Compound; Symmetry; Theory; Remark; Reciprocal of the direction-averaged inverse hole effective mass [m_0]
rhombohedral BaAlBSnO₆; R3; DFT (r2SCAN); doubtful; 3.509
tetragonal Ra₂SrHf₂O₇; I4/mmm; DFT (r2SCAN); doubtful: two programs disagree under PBEsol; 1.710